{"formula": "Cs4Ta2S11", "sg": "Pca21", "xc": "r2SCAN+rVV10", "shortest S–S bond length [Å]": 2.07, "minimum Ta–S interatomic distance [Å]": 2.24, "minimum Cs–S interatomic distance [Å]": 3.32}
{"formula": "EuBa2I6", "sg": "P-62m", "xc": "r2SCAN+rVV10", "minimum Eu–I interatomic distance [Å]": 3.35, "minimum Ba–I interatomic distance [Å]": 3.49}
{"formula": "PtGe (platinum monogermanide)", "sg": "C2/m", "xc": "DFT-r2SCAN", "minimum Pt–Ge interatomic distance [Å]": 2.47}
{"formula": "Pd2Br6Cl", "sg": "C2/c", "xc": "r2SCAN+rVV10", "minimum Pd–Br interatomic distance [Å]": 2.45, "minimum Br–Cl interatomic distance [Å]": 2.60}
{"formula": "Fe4P3O12", "sg": "Cc", "xc": "r2SCAN+U", "minimum P–O interatomic distance [Å]": 1.50, "minimum Fe–O interatomic distance [Å]": 1.91}
{"formula": "Pb3Tl5Cl12", "sg": "P-62m", "xc": "r2SCAN+rVV10", "minimum Pb–Cl interatomic distance [Å]": 2.85, "minimum Tl–Cl interatomic distance [Å]": 3.02}
{"formula": "ZnCoTi6", "sg": "I4/mmm", "xc": "DFT-r2SCAN", "minimum Ti–Co interatomic distance [Å]": 2.68, "minimum Ti–Zn interatomic distance [Å]": 2.68, "shortest Ti–Ti bond length [Å]": 2.87}
{"formula": "FeK2C4O4", "sg": "Fddd", "xc": "DFT-r2SCAN", "minimum C–O interatomic distance [Å]": 1.18, "minimum Fe–C interatomic distance [Å]": 1.73, "minimum K–O interatomic distance [Å]": 2.71}
{"formula": "Ba2Sr13", "sg": "P-1", "xc": "DFT-r2SCAN", "shortest Sr–Sr bond length [Å]": 4.15, "minimum Ba–Sr interatomic distance [Å]": 4.17}
{"formula": "Y3AsS2", "sg": "Immm", "xc": "DFT-r2SCAN", "minimum Y–S interatomic distance [Å]": 2.81, "minimum Y–As interatomic distance [Å]": 2.82}
{"formula": "La6As2P3Se", "sg": "C2/m", "xc": "r2SCAN+rVV10", "minimum La–P interatomic distance [Å]": 2.99, "minimum La–As interatomic distance [Å]": 3.05, "minimum La–Se interatomic distance [Å]": 3.11}
{"formula": "Zr(IO3)4", "sg": "P4/n", "xc": "r2SCAN+rVV10", "minimum I–O interatomic distance [Å]": 1.82, "minimum Zr–O interatomic distance [Å]": 2.19}
{"formula": "In2PtSr5", "sg": "Pbam", "xc": "DFT-r2SCAN", "minimum Sr–Pt interatomic distance [Å]": 3.02, "minimum Sr–In interatomic distance [Å]": 3.39}
{"formula": "AgCr2S4", "sg": "P2/m", "xc": "DFT-r2SCAN", "minimum Cr–S interatomic distance [Å]": 2.38, "minimum Ag–S interatomic distance [Å]": 2.57}
{"formula": "PtCsH2F8", "sg": "P-1", "xc": "DFT-r2SCAN", "minimum H–F interatomic distance [Å]": 0.96, "minimum Pt–F interatomic distance [Å]": 1.88, "minimum Cs–F interatomic distance [Å]": 3.09}
{"formula": "Pu2PbCl8", "sg": "C2/m", "xc": "r2SCAN+rVV10", "minimum Pu–Cl interatomic distance [Å]": 2.66, "minimum Pb–Cl interatomic distance [Å]": 2.78}
{"formula": "Ca4GeSb", "sg": "P4/mmm", "xc": "DFT-r2SCAN", "minimum Ca–Ge interatomic distance [Å]": 3.08, "minimum Ca–Sb interatomic distance [Å]": 3.22}
{"formula": "Al3CuLa4", "sg": "P4/mmm", "xc": "DFT-r2SCAN", "minimum La–Cu interatomic distance [Å]": 3.18, "minimum La–Al interatomic distance [Å]": 3.27}
{"formula": "Fe2UB6", "sg": "Immm", "xc": "DFT-r2SCAN", "shortest B–B bond length [Å]": 1.72, "minimum Fe–B interatomic distance [Å]": 2.05, "minimum U–B interatomic distance [Å]": 2.71}
{"formula": "CuMgCa", "sg": "Cmcm", "xc": "DFT-r2SCAN", "minimum Mg–Cu interatomic distance [Å]": 2.75, "minimum Ca–Cu interatomic distance [Å]": 3.06}
{"formula": "PuCu2AgCl8", "sg": "P-1", "xc": "r2SCAN+rVV10", "minimum Cu–Cl interatomic distance [Å]": 2.24, "minimum Pu–Cl interatomic distance [Å]": 2.58, "minimum Ag–Cl interatomic distance [Å]": 2.61}
{"formula": "SrPuO8Te2", "sg": "C2/m", "xc": "r2SCAN+rVV10", "minimum Pu–O interatomic distance [Å]": 1.78, "minimum Te–O interatomic distance [Å]": 1.84, "minimum Sr–O interatomic distance [Å]": 2.45}
{"formula": "HoTbTl2S4", "sg": "P2/m", "xc": "r2SCAN+rVV10", "minimum Ho–S interatomic distance [Å]": 2.73, "minimum Tb–S interatomic distance [Å]": 2.75, "minimum Tl–S interatomic distance [Å]": 3.20}
{"formula": "Pd2NaS3", "sg": "P-3m1", "xc": "DFT-r2SCAN", "minimum Pd–S interatomic distance [Å]": 2.34, "minimum Na–S interatomic distance [Å]": 2.94}